Computed values

r²SCAN predicts that a (001)-oriented BiF₂Cl surface (space group No. 63) (14.3-Å-thick slab) has an ionization energy of 8.23 eV.
MS1 gives BaPb₄S₅ (space group No. 71) (remark: doubtful: it includes the strain energy of another functional's geometry) an enthalpy of formation of -0.84 eV/atom.
PBEsol predicts that the (001) surface of HfB12 (space group Fm-3m) (7.3 Å film) has an electronic DOS in a window of about ±0.2 eV centered on the Fermi energy of 0.213 states/eV per atom.
AM05 predicts that a neutral V_S center (site 1 of 3) in MgHf₄S₈ (space group No. 12) (26-site supercell) has an electronic DOS in a window of about ±0.4 eV centered on the Fermi energy of 0.409 states/eV per atom.
HSE06 gives a neutral Al_As center (next to 1 Al, 1 Ga and 2 In) in In₂GaAl₃As₆ (space group No. 157) (pure-element reservoirs, 36-atom supercell) (remark: doubtful: it includes the strain energy of another functional's geometry) an E_f of 3.29 eV.
HSE06 predicts that a (010)-oriented YbH₂O₂Cl surface (space group No. 11) (7.0-Å-thick slab) (remark: doubtful; 4f levels left out) has a calculated smallest valence-to-conduction band gap at the same k-point of 5.992 eV.
WC gives ordered Ge₀.₅Sn₀.₂₅Si₀.₂₅O₂ (space group No. 44) a conduction-band effective mass of 0.23 m_e.
PBEsol gives a neutral Seᵢ center in NaCrSe₂ (space group No. 164) (pure-element reservoirs, 36-atom supercell) an E_f of 1.78 eV.
r²SCAN gives a Cd_Ag center in CoNiAgCu (space group No. 25) (1/8 substitution) a unit-cell parameter a of 2.621 Å, a b lattice parameter of 4.366 Å, a lattice parameter c of 4.467 Å, an average distance from the dopant site to its 12 nearest neighbors of 2.651 Å and a ΔV_atom/V_atom of 0.716 %.
PET-MAD-S 1.6 (machine-learned potential) gives the (11-20) surface of Zr2BTe (space group P63/mmc) (3.6 Å film) a surface energy σ of 1.48 J m-2.
MACE-MPA-0 (machine-learned potential) gives RhCu₆Ag₂ (space group No. 44) a shear modulus (VRH average) of 43.40 GPa, a VRH Young's modulus of 116.8 GPa, a frequency of the highest optical mode at Γ in the computed cell of 202.3 1/cm, a mixing energy relative to RhCu₈ and RhAg₈ in the I4/mmm structure of 63.03 meV/atom, a ν (Hill average) of 0.346 and an isotropic aggregate VP of 4.413 km s⁻¹.
HSE06 gives a (110)-oriented TiTaNbRh surface (space group No. 99) (9.0-Å-thick slab) (remark: doubtful: it includes the strain energy of another functional's geometry) a surface energy σ of 2.45 J m-2.
LDA predicts that the (111) surface of PuRh3 (space group Pm-3m) (6.8 Å film) has a calculated band gap Eg of 0.00 eV. Experimentally, bulk PuRh3 (AuCu3 type, Pm-3m) has a band gap of 0 eV (metallic, no gap).
PBEsol predicts that a neutral Ni vacancy in Ba4NiO6 (space group R-3c) (44-atom cell) (remark: doubtful: the moment doesn't fit the electron count, so bands are partly filled on this k-mesh) has a total magnetic moment per cell of 3.681 Bohr magnetons and a largest single-site spin moment (m_max) of 0.197 Bohr magnetons.
TM gives a neutral Oᵢ center in ScZr₂ZnN (space group No. 123) (pure-element reservoirs, 30-atom supercell) (remark: doubtful: it includes the strain energy of another functional's geometry) an E_f of -4.29 eV.
MACE-MPA-0 (machine-learned potential) gives Pt₂NiAg (space group No. 123) an elastic modulus C44 of 64.93 GPa, a ν (Hill average) of 0.345, an isotropic aggregate VP of 3.981 km s⁻¹, a transverse wave speed cT in a polycrystalline solid of 1.937 km s⁻¹ and a θD^el of 263.1 K.
r²SCAN gives a Sb_Te center in ordered Cd₀.₇₅Hg₀.₂₅Se₀.₅Te₀.₅ (space group No. 35) (1/8 substitution) a unit-cell parameter a of 8.939 Å, a b lattice parameter of 8.936 Å, a lattice parameter c of 6.407 Å, an average distance from the dopant site to its 4 nearest neighbors of 2.747 Å and a ΔV_atom/V_atom of -0.229 %.
r²SCAN+rVV10 gives a neutral V_Cd center (site 1 of 7) in ordered Cd₀.₈₇₅Hg₀.₁₂₅Se₀.₈₇₅Te₀.₁₂₅ (space group No. 8) (pure-element reservoirs, 32-atom supercell) (remark: doubtful: it includes the strain energy of another functional's geometry) an E_f of 3.33 eV.
r²SCAN gives the (010) surface of Y6BiSe5 (space group C2/m) (6.1 Å film) an electronic DOS in a window of about ±0.2 eV centered on the Fermi energy of 0.641 states/eV per atom.
r²SCAN+SOC predicts that a (112̄0)-oriented Nb₃V₄Sn₂ surface (space group No. 164) (6.7-Å-thick slab) (remark: doubtful: it includes the strain energy of another functional's geometry) has a surface energy σ of 2.06 J m-2.
SevenNet-0 (machine-learned potential) predicts that Gd₂O₃ (space group No. 206) has an enthalpy of formation of -3.52 eV/atom. Experimentally, it has a formation enthalpy of -1830 kJ/mol (C-type cubic (bixbyite), 298 K).
LDA gives a neutral Ga vacancy (12-fold site) in IrGa2 (space group P-62m) (27-atom cell, Ga-rich) (remark: doubtful: it includes the strain energy of another functional's geometry) an E_f of 1.64 eV.
PET-OMat-S (machine-learned potential) predicts that a Zn_In center in CaAu₂In (space group No. 194) (1/8 substitution) has an energy of substitution of 0.20 eV.
HISS gives a (110)-oriented CsKAgSb surface (space group No. 40) (10.2-Å-thick slab) an ionization energy of 2.40 eV.